We ran r2SCAN with spin–orbit coupling on p-type conduction in orthorhombic germanium disulfide (Fdd2, orthorhombic) (remark: The holes are so heavy that they may hop rather than move in bands, which the calculation assumes) and found that its Seebeck coefficient α for a doping density of 1e+18/cm³ at 600 K is 812 μV K⁻¹, its Seebeck coefficient α for a doping density of 1e+19/cm³ at 600 K is 614 μV K⁻¹, its Seebeck coefficient α for a doping density of 1e+20/cm³ at 600 K is 416 μV K⁻¹ and its Seebeck coefficient α for a doping density of 1e+21/cm³ at 600 K is 218 μV K⁻¹.